Calculated properties

## Gd6O(CO3)6(OH)4 in P3
HSE results
calculated Eg (direct): 6.14 eV